crystal	symmetry	system	method	result
PbHg3S2Te2	Amm2	-	DFT-r2SCAN	volume 31.1 A^3/atom
SrPd	R-3m	on the lattice of SrCu	DFT-HSE06	density of electronic states g(E) within roughly 0.2 eV on either side of the Fermi level 0.596 states/eV per atom; average Fermi velocity 3.243 10⁵ m/s
NaScCdCl6	P3	-	DFT-PBEsol	reciprocal of the direction-averaged inverse hole effective mass 1.927 m₀
L12 VIr3	-	-	DFT (LDA)	softest optical mode frequency at q = 0 (negative if unstable) 131.4 1/cm